Task: estimate the MS1 result for VSeS in P3m1 (3 + 3 superlattice).
Answer: total magnetic moment per atom 0.34 μ_B/atom

Task: estimate the r2SCAN result for MgLa2C2 in I4/mmm, No. 139.
Answer: calculated energy band gap 0.00 eV